* BaNdAl3O7 (Cmm2): r2SCAN, from the elastic constants longitudinal sound speed of a polycrystal 6.39 km/s, shear sound speed of a polycrystal 3.46 km/s, Debye temperature from the elastic constants 474 K
* GdTiTaO6 (P312): r2SCAN, from the elastic constants longitudinal sound speed of a polycrystal 6.13 km/s, shear sound speed of a polycrystal 3.24 km/s, Debye temperature from the elastic constants 457 K